First-principles data

[transition-state theory on PBEsol] a single Hf adatom at a close-packed step of V(110) (remark: the same calculation in r2SCAN+rVV10 missed its lab check on barriers): on-terrace surface-diffusion hopping rate per path at 25 °C = 2.6e+10 s⁻¹, on-terrace surface-diffusion hopping rate per path at 100 °C = 5.8e+10 s⁻¹
[r2SCAN with HSE06 band edges] PbZrO3 (space group Pbam), Cr on Pb's site, on the 4g site with 4 O neighbours at a mean 2.50 Å, in the growth that favours it most, with chemical potentials relative to the elements of -2.4 eV for Cr and 0 eV for Pb (remark: not checked against measurements): defect formation energy ΔH_D,q (q = -3, E_F = E_V) = 13.21 eV, E_form (E_F at midgap) = 1.62 eV
[DFT-HSE06] β-SiC, vanadium at the Si position, 3C polytype, charge -1, spin 1, about Td symmetry, nucleus: C with 4 Si at 1.87 to 1.89 Å, 4.78 Å from the atom with the most spin, mean of 12 alike: carbon-13 contact hyperfine coupling = 0.79 MHz, dipolar ¹³C hyperfine coupling constant T (A∥ = a_iso + 2T) = 0.16 MHz, net unpaired spin inside the atomic Voronoi polyhedron = 0.000 electrons
[BEEF-vdW on rev-vdW-DF2 geometries] uncovered (110) surface of GeO2 with the rutile structure, ordered monolayer of the alcohol C12H26O (R-OH → RO* + H*, R = dodecyl, H* on a surface anion), 3.74 molecules per nm², 2 per cell (remark: not checked against measurements; sensitive to the slab's thickness; protons moved, so the layer isn't quite the equation's product): average reaction energy per adsorbate (uncoated surface and gas as reference, negative = favourable) = -1.88 eV
[PW6B95-D3(BJ)//ωB97X-D3(BJ)] reactant complex of the gas-phase ligand exchange TaH3Cp2 + Al(CH3)3 → TaH3(CH3)Cp + Al(CH3)2Cp, singlet (remark: not checked against measurements): enthalpy relative to the separated reactants at 298 K = -77.3 kJ/mol
[ωB97X-D3(BJ)] product complex of Sc(N(CH3)2)3 + HBr → Sc(N(CH3)2)2Br + HN(CH3)2 (gas-phase protolysis), singlet: entropy relative to the separated reactants at 298 K and 1 bar = -138.1 J/(mol K), net Hirshfeld charge on the first reactant moiety = 0.18 e
[rev-vdW-DF2] CH3OH on iridium(111) with a Me-amd precoverage of 2.5 per nm², 1.61 nm² cell, Me-amd: N,N'-dimethylacetamidinate (remark: this method missed its lab check on clean surfaces; the clean surface's cell may differ in width; it binds differently on the clean surface): coverage-induced change in adsorption energy from the clean surface (positive if weaker) = 0.01 eV
[rev-vdW-DF2] otherwise H-covered Si(110), band of the Si-H stretch of SiH bonded to Ge and two Si (one mode per cell) at the reacting site after the step GeH4(g) → GeH3* + H* (at two bonded surface atoms (bare Ge and bare Ge)), 1.3 nm² cell (remark: not checked against measurements; the product may have lower forms): infrared band strength per cell for out-of-plane polarisation = 8.4 km/mol
[DD-PBE0 on HSE06 geometries] diamond-cubic Ge (space group Fd-3m), C on Ge's site next to interstitial H, at the measured lattice, charge 0, spin 1/2, about C3v symmetry, nucleus: Ge with 1 H at 2.17 Å and 3 Ge at 2.41 to 2.42 Å, with the most spin (remark: the isotropic part lacks core polarization): isotropic ⁷³Ge hyperfine constant = -50.5 MHz, anisotropic ⁷³Ge hyperfine coupling constant b (A∥ = a + 2b) = -24.3 MHz
[DFT-r2SCAN] Ta2N (space group P-3m1), isolated [10-10] nanowire with a diameter of 0.44 nm, made, 6 atoms per repeat, as Ta4N2: broken-bond fraction of the ideal bulk-truncated structure (bulk bonds ≤ 2.61 Å) = 33 %, undercoordinated atom fraction (as cut, before relaxation) = 100 %
[DD-PBE0] missing oxygen atom in amorphous In-Si oxide with an In-to-Si atomic ratio of 14:1, mean over sites (remark: a learned potential made the glass; not checked against measurements): minimum single-hop barrier for vacancy migration, q = +2 = 0.54 eV
[DFT-HSE06] H-decorated O vacancy near the Al2O3 interface on the Ga-terminated GaAs(001) surface, 0.1 Å into the amorphous Al2O3 from interface 1, the upper cation-terminated (001) face of GaAs against Al2O3 (remark: one site in one model): net spin moment of the cell at charge +1 = 0.00 μB, nearest-neighbor distance of the H atom, to Al, charge state +1 = 1.689 Å, IAO charge on the hydrogen atom (q = +1) = -0.20 e
[optB88-vdW//rev-vdW-DF2] reaction Hf(CH3)2Cp2* → Hf(CH3)2(Cp)* + (Cp)* on Si-terminated HfSi(210) (axes b < c < a) (remark: the same calculation in rev-vdW-DF2 missed its lab check; DFT didn't follow the whole path): activation energy (E_a) relative to the adsorbed reactant state = 1.18 eV, energy of the activated complex relative to the reactant in the gas phase = -0.18 eV
[DFT (LDA)] Pca2₁ Hf0.5Zr0.5O2 with Sr on 6.25% and W on 6.25% of the cation sites, stress-free, one quasi-random Hf14Zr14Sr2W2O64 cell, single domain, axis 1 the long one and 3 along the polarization as counted from fluorite (remark: not checked against measurements): elastic tensor component C11 = 367 GPa, elastic tensor component C22 = 378 GPa, elastic tensor component C33 = 358 GPa, elastic tensor component C23 = 133 GPa, elastic tensor component C13 = 125 GPa, elastic tensor component C12 = 153 GPa
[LAK on r2SCAN geometries] amorphous In-Ga-Zn oxide (In:Ga:Zn = 2:3:1), O atom (bonded to 3 Ga; 3.38 Å from the defect) at interstitial H (charge -1; as a hydroxyl; nearest metals Ga at 2.4 Å, Ga at 2.5 Å, In at 2.6 Å, Ga at 2.7 Å and In at 2.9 Å) (remark: such values missed their lab check; a learned potential made the glass; it may ionize in a larger cell; metals trap two of the electrons, and in HSE06 such forms are almost never as stable as charge +1): ¹⁷O quadrupole coupling C_Q (eQV_zz/h) = 5.41 MHz
[PBEsol on HSE06 geometries] wurtzite GaN (space group P6_3mc), Fe–F complex (Fe_Ga–F_i), charge -1, spin 5/2, about Cs symmetry, nucleus: N with 3 Ga at 1.88 to 1.96 Å and 1 Fe at 2.06 Å, 2.06 Å from the atom with the most spin: ¹⁴N isotropic hyperfine coupling constant = 6.47 MHz, ¹⁴N dipolar HFCC A_dip (A∥ = A_iso + 2A_dip) = 1.37 MHz, ¹⁴N nuclear quadrupole coupling constant = -0.86 MHz, net unpaired spin inside the atomic Voronoi polyhedron = 0.192 electrons
[LAK on r2SCAN geometries] amorphous phase of In-Ga-Zn-O with 1:4:1 cation stoichiometry, In atom (bonded to 6 O; to 5 O without the defect; 2.82 Å from the defect) at interstitial H (charge -1; as a hydroxyl; nearest metals Ga at 2.4 Å, Zn at 2.4 Å, Ga at 2.5 Å, Ga at 2.5 Å and In at 2.8 Å) (remark: such values missed their lab check, which had only other elements; a learned potential made the glass; metals trap two of the electrons, and in HSE06 such forms are almost never as stable as charge +1): ¹¹⁵In quadrupole coupling C_Q (eQV_zz/h) = -132 MHz
[DFT-r2SCAN] CaF2 (space group Fm-3m), O on F's site next to Y on Ca's site, charge +1, Cs symmetry, atom: the defect's O, with 1 Y, 3 Ca and 6 F as neighbours: highest local vibrational mode (LVM) frequency with only this atom allowed to move = 375 1/cm, second-highest vibrational wavenumber from the single-atom partial Hessian (all other atoms frozen) = 304 1/cm, lowest vibrational wavenumber from the single-atom partial Hessian (all other atoms frozen) = 259 1/cm
[DFT-HSE06] substitutional Cl on the O site in amorphous Ga-Zn-O (Ga:Zn = 1:5), at an O site originally bonded to Ga at 1.82 Å, Ga at 1.84 Å, Zn at 1.98 Å (remark: a learned potential made the glass; not checked against measurements; one site in one model): Fermi level, counted upwards from the conduction band minimum, at which the ion takes two electrons and parts into a neutral O vacancy and a distant ion (charge +1) = -0.06 eV
[ωB97X-D3(BJ)] gas-phase reaction SiH2I2 + (CH3)3CNH2 → SiHI2NHC(CH3)3 + H2: interatomic distance R(Si-N) of the newly created bond in the first product = 1.69 Å, first-product Mayer bond order for the newly created Si–N bond = 1.28, Hirshfeld partial charge on the Si atom of the first product = 0.28 e, new H-H bond length (product 2) = 0.76 Å, order of the new H–H bond in the second reaction product from Mayer analysis = 1.00
[r2SCAN+rVV10] (110) ZnF2 surface, ligand transfer F* + SOCl2 → Cl* + SOFCl, which hands Cl to a top Zn atom (originally bonded to 5 F), 1.65 nm² cell (remark: this method missed its lab check on barriers; a lower path may exist): E(TS) − E(adsorbed state) = 0.86 eV, ΔE_TS (relative to the separated reactants) = -0.28 eV, reverse activation barrier relative to the adsorbed products = 0.24 eV
[r2SCAN-D4//ωB97X-D3(BJ)] gas-phase dissociative ionization e⁻ + Ti(MeCp)H3 → TiH3 + MeCp⁺ + 2 e⁻ (remark: not checked against measurements; a ground state's spin is unsure): minimum energy thermochemically required for the reaction at 0 K = 11.80 eV
[rev-vdW-DF2] SiH3N(CH3)2 on Si-terminated TaSi2(10-12) with 6.5 I atoms per nm² preadsorbed, 1.53 nm² cell (remark: the surface itself rearranges; an adsorbed state may be short-lived; it may split as it lands; the search may have missed a lower arrangement of the layer): carbon–nitrogen bond length in the adsorbate = 1.46 Å, nitrogen–silicon bond length in the adsorbate = 1.74 Å, maximum Si-H bond length within the adsorbate = 1.50 Å
[r2SCAN+rVV10] a shorted capacitor of wurtzite AlN (0001) between Pt(111) electrodes, 8 cation planes thick, fcc Pt strained to fit the film, abrupt single-domain model, with 1/3 N removed and 1/3 O added for each outermost cation at its top interface, polarized away from the top interface, planes counted from the interface that the polarization points away from (remark: not checked against measurements; an electrode reconstructed): average cation Bader charge in cation layer 1 = 2.41 e, average cation Bader charge in cation layer 2 = 2.40 e, average cation Bader charge in cation layer 3 = 2.40 e, average cation Bader charge in cation layer 4 = 2.40 e, average cation Bader charge in cation layer 5 = 2.40 e, average cation Bader charge in cation layer 6 = 2.40 e